| Crystal | System | Method | Remark | Result |
|---|---|---|---|---|
| non-crystalline In–Ga–Zn oxide with [In]:[Ga]:[Zn] = 2:3:1 | Ga atom (neighbours O at 1.87, 1.88 and 1.93 Å; H at 1.53 Å; nearest metal Ga at 3.02 Å; 1.53 Å from the defect) at an O vacancy with one H 3.0 Å away (charge -1; as H on metal; the missing O was bonded to 2 Ga and 1 Zn; the metals nearest to the vacant site are Zn at 1.8 Å, In at 2.0 Å, In at 2.5 Å, Ga at 3.3 Å and Ga at 3.5 Å) | LAK on r²SCAN geometries | such values missed their lab check; a learned potential made the glass; metals trap two of the electrons, and in HSE06 such forms are almost never as stable as charge +1; includes a lasting rearrangement of the glass | quadrupole coupling C_Q of ⁷¹Ga -28.8 MHz; field-gradient asymmetry η 0.63 |
| a-InGaO (In:Ga = 1:5) | Ga atom (bonded to 4 O; 3.00 Å from the defect) at an O vacancy with one H 3.2 Å away (charge -1; as H on metal; the missing O was bonded to 3 Ga; the metals nearest to the vacant site are Ga at 1.6 Å, In at 1.8 Å, Ga at 2.1 Å, Ga at 3.1 Å and Ga at 3.4 Å) | HSE06 on r²SCAN geometries | such values missed their lab check; a learned potential made the glass; metals trap two of the electrons, and in HSE06 such forms are almost never as stable as charge +1 | quadrupole coupling C_Q of ⁷¹Ga -20.5 MHz |
| amorphous Ga-Zn oxide (Ga:Zn = 1:1) | Ga atom (bonded to 4 O at 1.81 to 1.90 Å) (the lower in coupling of 2 such), defect-free, quenched sample 4 | LAK on r²SCAN geometries | such values missed their lab check; a learned potential made the glass | quadrupole coupling C_Q of ⁷¹Ga 15.2 MHz |
| amorphous Ga-Zn oxide (Ga:Zn = 2:1) | Ga atom (bonded to 4 O and 1 H; to 5 O without the defect; 1.77 Å from the defect) at an O vacancy holding two H (charge 0; as two H on metals; the missing O was bonded to 2 Ga and 2 Zn; nearest metals Zn at 1.7 Å, Ga at 2.0 Å, Ga at 2.2 Å, Zn at 2.4 Å and Zn at 3.5 Å) | DFT-r2SCAN | such values missed their lab check; a learned potential made the glass | quadrupole coupling C_Q of ⁷¹Ga 22.5 MHz; field-gradient asymmetry η 0.64 |
| InGaZnO4 in the amorphous phase | Ga atom (bonded to 4 O; 3.54 Å from the defect) at an O vacancy holding one H (charge -1; as H on metal; the missing O was bonded to 1 In and 2 Ga; nearest metals Ga at 1.7 Å, Ga at 1.8 Å, In at 2.4 Å, Zn at 2.8 Å and Zn at 3.2 Å) | LAK on r²SCAN geometries | such values missed their lab check; a learned potential made the glass; metals trap two of the electrons, and in HSE06 such forms are almost never as stable as charge +1 | quadrupole coupling C_Q of ⁷¹Ga -7.7 MHz |
| non-crystalline In–Ga–Zn oxide with [In]:[Ga]:[Zn] = 3:2:1 | Ga atom (bonded to 5 O; 2.59 Å from the defect) at interstitial H (charge -1; as a hydroxyl; nearest metals Ga at 2.5 Å, Ga at 2.6 Å, Ga at 2.6 Å, In at 2.8 Å and In at 2.8 Å) | HSE06 on r²SCAN geometries | such values missed their lab check; a learned potential made the glass; it may ionize in a larger cell; metals trap two of the electrons, and in HSE06 such forms are almost never as stable as charge +1; includes a lasting rearrangement of the glass | quadrupole coupling C_Q of ⁷¹Ga 21.9 MHz |
| a-GaZnO (Ga:Zn = 5:1) | Ga atom (bonded to 4 O at 1.81 to 1.95 Å), defect-free, quenched sample 7 | LAK on r²SCAN geometries | such values missed their lab check; a learned potential made the glass | quadrupole coupling C_Q of ⁷¹Ga 28.5 MHz |
| non-crystalline In–Ga–Zn oxide with [In]:[Ga]:[Zn] = 1:3:6 | Ga atom (bonded to 4 O; 3.68 Å from the defect) at an O vacancy with one H 2.4 Å away (charge -1; as H on metal; the missing O was bonded to 2 In, 1 Ga and 1 Zn; the metals nearest to the vacant site are In at 1.7 Å, Ga at 1.9 Å, Zn at 2.3 Å, In at 2.6 Å and Zn at 3.4 Å) | LAK on r²SCAN geometries | such values missed their lab check; a learned potential made the glass; it may ionize in a larger cell; metals trap two of the electrons, and in HSE06 such forms are almost never as stable as charge +1 | quadrupole coupling C_Q of ⁷¹Ga -14.2 MHz |
| non-crystalline In–Ga–Zn oxide with [In]:[Ga]:[Zn] = 1:4:1 | Ga atom (bonded to 4 O at 1.80 to 1.87 Å), defect-free, quenched sample 7 | LAK on r²SCAN geometries | such values missed their lab check; a learned potential made the glass | quadrupole coupling C_Q of ⁷¹Ga -18.2 MHz |
| a-InGaO (In:Ga = 1:2) | Ga atom (with a share of the trapped electrons; neighbours O at 1.84, 1.90 and 1.93 Å; nearest metal Ga at 2.64 Å; 1.62 Å from the defect) at an O vacancy (charge 0; the missing O was bonded to 1 In and 3 Ga; nearest metals Ga at 1.6 Å, Ga at 1.7 Å, Ga at 2.3 Å, In at 2.7 Å and Ga at 3.2 Å) | LAK on r²SCAN geometries | such values missed their lab check; a learned potential made the glass | quadrupole coupling C_Q of ⁷¹Ga -14.4 MHz; field-gradient asymmetry η 0.59 |
| non-crystalline In–Ga–Zn oxide with [In]:[Ga]:[Zn] = 1:1:2 | Ga atom (bonded to 4 O; 2.86 Å from the defect) at interstitial H (charge +1; as a hydroxyl; nearest metals Zn at 2.4 Å, Zn at 2.6 Å, Zn at 2.8 Å, Ga at 2.9 Å and In at 3.0 Å) | LAK on r²SCAN geometries | such values missed their lab check; a learned potential made the glass; includes a lasting rearrangement of the glass | quadrupole coupling C_Q of ⁷¹Ga 15.2 MHz |
| Ga2O3 in the amorphous phase | Ga atom (bonded to 5 O at 1.91 to 1.99 Å), defect-free, quenched sample 8 | r²SCAN with semicore states | such values missed their lab check; a learned potential made the glass | quadrupole coupling C_Q of ⁷¹Ga 28.3 MHz |
| a-GaZnO (Ga:Zn = 1:2) | Ga atom (bonded to 4 O; 2.29 Å from the defect) at interstitial H (charge -1; as a hydroxyl; nearest metals Ga at 2.3 Å, Zn at 2.4 Å, Zn at 2.6 Å, Zn at 2.7 Å and Zn at 3.0 Å) | DFT-r2SCAN | such values missed their lab check; a learned potential made the glass; metals trap two of the electrons, and in HSE06 such forms are almost never as stable as charge +1; includes a lasting rearrangement of the glass | quadrupole coupling C_Q of ⁷¹Ga 18.3 MHz; field-gradient asymmetry η 0.19 |
| amorphous In-Ga-Zn oxide (In:Ga:Zn = 3:1:1) | Ga atom (bonded to 4 O; 3.26 Å from the defect) at an O vacancy holding one H (charge -1; as H on metal; the missing O was bonded to 2 In and 2 Zn; nearest metals Zn at 1.7 Å, Zn at 1.9 Å, In at 2.4 Å, Zn at 2.5 Å and Ga at 3.2 Å) | DFT-r2SCAN | such values missed their lab check; a learned potential made the glass; it may ionize in a larger cell; metals trap two of the electrons, and in HSE06 such forms are almost never as stable as charge +1; includes a lasting rearrangement of the glass | quadrupole coupling C_Q of ⁷¹Ga 23.2 MHz; field-gradient asymmetry η 0.44 |
| non-crystalline In–Ga–Zn oxide with [In]:[Ga]:[Zn] = 1:2:1 | Ga atom (bonded to 4 O; 2.38 Å from the defect) at an O vacancy holding two H (charge +2; as one H on metal and a hydroxyl; the missing O was bonded to 2 Ga and 1 Zn; nearest metals Ga at 1.7 Å, Zn at 2.1 Å, Ga at 2.9 Å, Ga at 3.1 Å and Zn at 3.3 Å) | DFT-r2SCAN | such values missed their lab check; a learned potential made the glass; includes a lasting rearrangement of the glass | quadrupole coupling C_Q of ⁷¹Ga -15.1 MHz; field-gradient asymmetry η 0.32 |
| non-crystalline In–Ga–Zn oxide with [In]:[Ga]:[Zn] = 1:3:2 | Ga atom (bonded to 5 O at 1.81 to 2.35 Å), defect-free, quenched sample 6 | r²SCAN with semicore states | such values missed their lab check; a learned potential made the glass; the sign means little, as η is near 1 | quadrupole coupling C_Q of ⁷¹Ga 20.8 MHz |